Calculated properties

Formula  System  Method  Remark  Result
hydroxylated monoclinic HfO₂(001) surface (7.6 bridging OH/nm²)  F atom (in ClF2; bonded to Cl) of reacted ClF3 (split into ClF2 (on Hf and O) and F (on Hf)), areal coverage of 0.95 per square nanometer  r2SCAN+rVV10  other products may be lower  fluorine–chlorine bond length 1.68 Å; height along the surface normal, measured from the adsorbate-free slab's topmost heavy atom 1.9 Å
hydroxylated anatase TiO₂(001) surface (4.7 terminal OH/nm²)  F atom (bonded to Cl, and to Ti of the surface) of intact adsorbed ClF3, areal coverage of 0.78 per square nanometer  r2SCAN+rVV10  the real surface's full reconstruction is left out; partly dissociated, with a bond stretched by over 18%  fluorine–chlorine bond length 1.74 Å; adsorbate–surface F–Ti bond length 2.27 Å; height along the surface normal, measured from the adsorbate-free slab's topmost heavy atom 0.4 Å